Calculated properties

Compound, Case, Functional, Distance between the central Sc and the leaving O [Å], Sc–F distance to the incoming group [Å], new bond–leaving group bond angle [degrees]
first intermediate in the aqueous cleavage of the Sc-O bond of Sc(OH)2(H2O)-OSi(OH)3 (a cluster model of a silicate of Sc) by HF with H3O⁺, "3 further explicit waters, etchant at 1 mol/L, its parts already together, a path on which the metal first binds the new group; at this point: with the bond whole and a new group other than water on the metal", B3LYP-D4/C-PCM, 1.971, 1.925, 101